Computed values

DFT-PBEsol predicts that Bi4 Br3 Ca4 I1 O8 in #8 has a calculated band gap of 3.06 eV.
DFT-r2SCAN gives the (110) surface of Cd2SPo in I-42d (6.7 Å film) an electron affinity (EA) of 3.86 eV.
DFT-HSE06 gives In_{Mg} in Mg1 P4 Si2 Zn1 in #82 (sublattice concentration 1/5) (remark: doubtful: it includes the strain energy of another functional's geometry) a substitution energy of 1.93 eV.
DFT (LDA) predicts that V_{Bi}× in Bi2 In1 Ti5 in #15 (supercell size: 32 atoms, reference: pure elements) (remark: doubtful: it includes the strain energy of another functional's geometry) has a defect formation enthalpy ΔH_f of 2.09 eV.
r2SCAN+D3(BJ) predicts that Ge_{Ga} (site 4 of 7) in Al1 Ga7 S1 Se7 in #156 (sublattice concentration 1/21) has a lattice parameter along the a axis of 3.739 Å, a unit cell dimension c of 32.07 Å, a mean dopant–neighbour distance over the 4 closest atoms of 2.532 Å and a ΔV_atom/V_atom of 0.327 %.
DFT (LDA) predicts that the (010) surface of AgGaSTe in Cc (4.2 Å film) has a calculated band gap of 1.92 eV.
r2SCAN+rVV10 gives W substituting for Mo (site 1 of 3) in Mo2STe3 in P-6m2 (1 in 12) a lattice parameter along the a axis of 3.441 Å, a mean dopant–neighbour distance over the 6 closest atoms of 2.458 Å and a ΔV_atom/V_atom of -0.003 %.
DFT-PBEsol predicts that Ta10Nb2Ru3 in Cm has a formation energy of -0.21 eV atom⁻¹.
DFT-PBEsol gives Mn_{Ni} in Ni6 Sc1 Si6 in #162 (sublattice concentration 1/18) a substitution energy of 0.37 eV.
HISS gives V_{Te}× (site 2 of 2) in Cd3 S2 Te1 in #8 (36-site supercell) (remark: doubtful: the step to a band edge, which was taken from another method's bands, may not hold here) a calculated largest E_g near the Fermi energy of 2.052 eV and a calculated HOMO-LUMO gap of 2.052 eV.
DFT-r2SCAN predicts that a neutral Sc vacancy in ScInGaN3 in C2/m (24-atom cell) has a total magnetization of the cell of 3 μB and a largest local spin magnetic moment μ_spin of 0.586 μB.
DFT-PBEsol gives Ag1 Ca1 La1 Te3 in #11 an average electron effective mass of 0.38 m_e.
DFT-r2SCAN gives Ba4 La1 Mg5 in #123 a lattice parameter along the a axis of 4.279 Å and a unit cell dimension c of 21.65 Å.
DFT-HSE06 predicts that a Rh8 Ru1(100) slab in #139 (film 4.0 angstroms in thickness) has a calculated band gap of 0.00 eV.
DFT-PBEsol predicts that a neutral Pb-on-Te antisite (site 1 of 2) in Pb3CdSeTe3 in Pmmm (32-atom cell, from the pure elements) (remark: doubtful) has a defect formation enthalpy ΔH_f of 1.74 eV.
optB86b-vdW predicts that F_{O} (next to 1 W) in h-tungsten trioxide in #193 (sublattice concentration 1/18) (remark: doubtful: it includes the strain energy of another functional's geometry) has a substitution energy of -0.78 eV.
DFT-r2SCAN predicts that Ga substituting for Mn (7-fold site) in MnSe in Pmm2 (1 in 12) has a substitution energy of 1.85 eV.
DFT-r2SCAN predicts that Al2C in P63/mmc has a lattice parameter along the a axis of 3.122 Å and a unit cell dimension c of 9.328 Å.
MS0 gives Ca_{Mg} (next to 3 Ag, 4 Au, 6 Mg and 1 Rh) in Ag1 Au2 Mg4 Rh1 in #166 (sublattice concentration 1/16) (remark: doubtful: it includes the strain energy of another functional's geometry) a substitution energy of 0.76 eV.
DFT-HSE06 predicts that V_{Cs}× (site 3 of 3) in Cd2 Cs3 Pb2 Rb1 in #6 (32-site supercell) has a calculated largest E_g near the Fermi energy of 0.323 eV, a total magnetization of the cell of 1 μB and a largest local spin magnetic moment μ_spin of 0.130 μB.
DFT-HSE06 gives a Ba4 O1 P2(110) slab in #64 (film 6.5 angstroms in thickness) an electron affinity (EA) of 1.48 eV.
DFT-HSE06 predicts that Cr1 Mg1 O3 in #148 has a largest local spin magnetic moment μ_spin of 1.977 μB.
r2SCAN+SOC predicts that Sn_{Y}× in Mg1 Sn2 Y1 in #123 (32-site supercell) has a D(E) averaged from about 0.4 eV below to about 0.4 eV above E_F of 0.436 states/eV per atom.
DFT-r2SCAN gives V_{Al}× in Al2 Fe1 in #70 (iron-rich, 48 atoms/cell) (remark: doubtful) a defect formation enthalpy ΔH_f of 0.28 eV.